First-principles data

substitutional C at the Si site near the interface between SiO2 and the polar faces of 4H-SiC, 1.3 Å into the amorphous SiO2 from interface 2, the C face, (000-1), of 4H-SiC against SiO2, at a site bonded to 4 O
functional: r²SCAN
remark: one site in one model; includes a wider rearrangement of the stack; involves a charge that breaks a bond of the interface's own; the same calculation in HSE06 missed its lab check
effective correlation energy U (charge -1): 0.12 eV

aluminum on the silicon site near the interface of SiO2 on polar-face Al0.25Ga0.75N, 1.7 Å into the amorphous SiO2 from interface 1, the metal face, (0001), of Al0.25Ga0.75N against SiO2, at a site bonded to 4 O
functional: HSE06
remark: one site in one model; involves a charge at which the stack's own anions bond to each other; this method missed its lab check
effective correlation energy U (charge 0): 0.30 eV